- Sr5CaCd4 intermetallic (P4/mmm): PET-OMat-S (machine-learned potential) Voigt–Reuss–Hill shear modulus 13.40 GPa, E_Hill 32.79 GPa, elastic constant C11 37.88 GPa, elastic constant C12 11.64 GPa, elastic constant C13 12.91 GPa, elastic constant C33 28.56 GPa
- Zn3MnS2Te2 (R-3m): PBEsol+DMFT largest persistent d-electron local moment in the paramagnet 4.804 μ_B, highest instantaneous on-site magnetic moment of the d electrons 4.825 μ_B
- La2LuSn2 (Immm), on the lattice of La2ScSn2: OFR2 DOS within ~0.2 eV of EF 0.872 states/eV per atom
- SiN2 (Pa-3), -1.2% uniaxial strain along [001]: DFT (LDA) computed minimum direct energy gap 5.693 eV
- HgGa4As4S (R3m), -2.4% biaxial strain in the (10-10) plane: DFT-PBEsol electron effective mass m* 0.04 m0
- CdHgSSe (P3m1), -1.6% biaxial strain in the (0001) plane: DFT-PBEsol (remark: without LO-TO splitting) highest phonon wavenumber at q = 0 (without LO–TO splitting) 259 cm^-1
- yttrium aluminum oxide Y6Al2O (Fm-3m): DFT-r2SCAN (remark: without LO-TO splitting) highest phonon wavenumber at q = 0 (without LO–TO splitting) 362 cm^-1
- C3H6N8O6 (P-1): HSE06+D3(BJ) computed band gap Eg 3.37 eV